| Crystal | Case | Functional | Transition-state cell volume normalised by the number of cation sites [Å3] | Saddle-point c/a ratio | Theoretical electronic band gap (at the transition state) [eV] |
|---|---|---|---|---|---|
| wurtzite-type GaN containing Zr at 6.25% of cation sites and charge-balancing cation vacancies at 2.08% of cation sites | σ = 0, Ga44Zr3N48 SQS (one configuration), lowest path found for P reversal of 48 f.u., no constraint on the path | r2SCAN+rVV10 | 23.60 | 1.633 | 1.35 |